Calculated properties

HISS run on Se vacancy with added 2 F near the interface of amorphous HfO2 on monolayer WSe2, 1.6 Å into the monolayer WSe2 from interface 1 (remark: one site in one model; the same calculation in HSE06 missed its lab check) finished: 0/-1 transition energy above the valence-band top of single-layer WSe2 = 0.93 eV, -1/-2 transition energy above the valence-band top of single-layer WSe2 = 1.71 eV